Calculated properties

## β-N4Si3, Cr-on-Si substitution, charge -2, spin 2, about Cs symmetry, nucleus: N with 2 Si at 1.64 Å and 1 Cr at 2.00 Å, 2.0 Å from the atom with the most spin, mean of 2 alike
DD-PBE0 on HSE06 geometries results
a_iso(¹⁴N): -1.25 MHz
¹⁴N anisotropic hyperfine constant b (A∥ = a + 2b): -0.26 MHz
¹⁴N quadrupole coupling constant e²qQ/h: 1.18 MHz
local spin population from Voronoi analysis: 0.063 electrons